Simulation summary

compound; case; theory; remark; electronic energy of reaction [eV]; free energy of reaction, ΔG_r, at 200 °C and a partial pressure of 1 bar for each gas [eV]; free energy of reaction, ΔG_r, at 300 °C and a partial pressure of 1 bar for each gas [eV]; free energy of reaction, ΔG_r, at 400 °C and a partial pressure of 1 bar for each gas [eV]
reaction MoO2(acac)2(g) + 7 CH3OH(g) → Mo(s) + 13/2 CO2(g) + 21/2 CH4(g); acac: acetylacetonate; RPBE//rev-vdW-DF2; this method missed its lab check, putting depositions too far uphill; -8.15; -14.17; -15.26; -16.34
the reaction Ni(tmeda)Cl2(g) + chd(g) → Ni(s) + tmeda(g) + C6H6(g) + 2 HCl(g); chd: 1,3-cyclohexadiene, tmeda: tetramethylethylenediamine; rev-vdW-DF2; this method missed its lab check, putting depositions too far uphill; 0.46; -1.27; -1.57; -1.87